Computed values

Crystal; Symmetry; Method; Shear modulus [GPa]; Young's modulus [GPa]
Mn2Pd5Sn; Pbam, #55; DFT-r2SCAN; 57; 152